Formula  Symmetry  Case  Method  Remark  Surface formation energy [J m-2]
(010)-oriented S6Sn5 surface  C2/m, no. 12  film 5.6 angstroms in thickness  DFT (r2SCAN)  -  0.67
(010)-oriented ordered Hg0.5Zn0.5S0.75Se0.25 surface  Cm, no. 8  film 4.0 angstroms in thickness  r2SCAN+SOC  doubtful: it includes the strain energy of another functional's geometry  0.25